Simulation summary

| formula | space group | system | method | remark | result | measured |
|---|---|---|---|---|---|---|
| FeSi2O5(OH) | P-1 | - | r2SCAN+U+rVV10 | the magnetic order is undecided | largest local moment 4.05 μ_B; saturation magnetization 0.53 T; energy gain of the FM state over the most stable alternative spin configuration 0.0 meV per magnetic atom | - |
| HfGe(310) surface | P2_1/m | - | the study of adsorption in HSE06+D4 (starting from r2SCAN's structures) | - | E_ads(H) from HSE06+D4 -0.32 eV; E_ads(N) from HSE06+D4 -0.89 eV; ΔE_H* − ΔE_N* at the HSE06-D4 level 0.57 eV | - |
| Tm3AsSe2(103) surface | Immm | - | r²SCAN | - | r2SCAN-calculated energy of nondissociative adsorption of CO -0.88 eV | - |
| ordered In0.25Al0.75S | P2/m | - | r2SCAN+rVV10 | - | ρ_calc 2.86 g/cm3; energy above the convex hull of competing phases 151 meV atom⁻¹; cohesive energy per atom 4.17 eV/atom | - |
| DyCuO2(21-30) surface | P6_3/mmc | - | r²SCAN | - | specific surface energy 1.07 J m-2 | - |
| mu-phase Ta7Ni6 | - | - | r²SCAN | - | V/N 14.2 A^3/atom | - |
| rutile HfO2(100) surface | P4_2/mnm | - | r²SCAN | - | r2SCAN-calculated energy of nondissociative adsorption of H2 -0.20 eV | - |
| Li2C2 | Immm | (101) surface | r²SCAN | - | ionization energy 5.72 eV | - |
| Sc3Hf2N | R-3m | - | r²SCAN | - | ρ_calc 7.19 g/cm3; energy above the convex hull of competing phases 23 meV atom⁻¹; cohesive energy per atom 5.65 eV/atom; total DOS at the Fermi energy 0.47 per eV per atom | - |
| AgBiS2 | R-3m | - | r2SCAN+rVV10 | - | formation energy per atom -0.33 eV/atom | AgBiS2 (phase not stated): formation enthalpy -118.6 kJ/mol (298 K, EMF) |
| Y2In4O9 | P6_3cm | - | a learned potential | - | energy difference E(lowest other structure found) − E(crystal) with both relaxed by an ML potential instead of DFT -5 meV atom⁻¹ | - |
| FeRuIrGe | P4/nmm | - | r²SCAN | - | net magnetic moment μ 1.11 μB/atom | - |
| CsKGa2O(BO3)2 | P-31c | - | HSE | - | theoretical smallest valence-to-conduction band separation at the same k-point 5.68 eV | - |
| In6W2TeO18(10-11) surface | P321 | - | r²SCAN | - | specific surface energy 1.12 J m-2 | - |
| NaLi11Cu5AgSn6 | P3m1 | - | r2SCAN, with faces that a learned potential relaxed and DFT didn't | - | E_f (5 nm NP, from slabs relaxed by MLIP, not DFT) -0.206 eV/atom | - |
| LaPd3Si(001) surface | P4mm | - | GGA-PBEsol | - | specific surface energy 1.28 J m-2 | - |
| Zr3CoSi3 | Cmcm | - | r²SCAN | - | r2SCAN resistivity of a square wire of width 8 nm at 300 K 26.2 μΩ-cm | - |
| Al2V4O9 | P321 | - | r²SCAN | - | ρ_calc 4.70 g/cm3; energy above the convex hull of competing phases 18 meV atom⁻¹; cohesive energy per atom 6.27 eV/atom | - |
| Rb3LaIrO6 | C2 | - | HSE | - | theoretical energy band gap 2.27 eV | - |
| MgBeSe2 | I-42d | phosphorus substituting for selenium (PSe) | r2SCAN, against HSE06's band edges | - | donor level below the CBM 2.89 eV; depth of the defect's deepest level from the nearer band edge 1.23 eV; ionisation energy E_A of the phosphorus acceptor measured from the valence-band edge 1.23 eV | - |
| BeSiN2 | P212121 | - | r²SCAN | - | ρ_calc 3.13 g/cm3; energy above the convex hull of competing phases 38 meV atom⁻¹; cohesive energy per atom 5.87 eV/atom | BeSiN2 (wurtzite, P63mc): density 3.24 g/cm³ (calculated from lattice parameters, X-ray) |
| Cs2Cd2O3 | P2_1/m | - | G₀W₀@r2SCAN (with r2SCAN's spin-orbit coupling added) | - | theoretical spin-orbit-corrected G0W0 minimum direct gap 2.59 eV; theoretical difference between the direct and fundamental band gaps (G0W0+SOC) 0.00 eV | - |
| Zn8Ga2O11 | P-3m1 | - | r²SCAN | - | static dielectric constant for point-charge screening 18.6 | - |
| GdAgHg4Cd6Te6Se6 | P1 | - | r2SCAN+rVV10 | the magnetic order is undecided | net magnetic moment μ 0.29 μB/atom | - |
| La3BiO4Se3(101) surface | Amm2 | - | r²SCAN | - | specific surface energy 0.61 J m-2 | - |
| Nb5V7O30 | P2 | - | r²SCAN | - | optical dielectric constant calculated with r2SCAN 5.25 | - |
| LiPdIn2 | Fm-3m | (110) surface | r2SCAN+rVV10 | - | vacuum work function 3.84 eV | - |
| MgCdBe2S4 | Pc | - | r²SCAN | - | formation energy per atom -1.19 eV/atom | - |
| YRuSi2(010) surface | Cmcm | - | r²SCAN | - | specific surface energy 1.38 J m-2 | - |
| RbKMgSnS4 | I222 | - | r²SCAN | - | net magnetic moment μ 0.00 μB/atom | - |
| Y4C5 | Pbam | - | r²SCAN | - | elongation of the Wulff shape 1.15; flatness of the equilibrium crystal shape 1.31; fractional area of the dominant set of symmetry-equivalent faces on the Wulff polyhedron 41 %; average surface energy of the equilibrium crystal shape 1.20 J m-2; formation energy of a 5-nanometer particle -0.311 eV/atom; particle sphericity from the Wulff construction 0.90 | - |
| CaSnS2 | R-3m | - | r2SCAN+rVV10 | - | formation energy per atom -1.41 eV/atom | - |